Calculated properties

PET-OMat-S (machine-learned potential) gives AlGa3P3As in Cm a ΔE_mix vs. Cm Ga4P3As and Cm Al4P3As of 0.414 meV/atom.